DFT results

We ran LAK + Landauer transport on O at the symmetric (11-23)[1-100] tilt GB in Ru (hcp) (at interstitial sites, 3.63 atoms nm⁻² of solute) (remark: the same calculation in r2SCAN missed its lab check on pure metals' clean boundaries; may not be converged) and found that its additional specific resistance due to the solute is 0.037 fΩ m², its AR is 0.694 fΩ m², its average electron reflection coefficient is 54.8 % and its Landauer conductance per unit area is 0.7898 ×10¹⁵ S/m².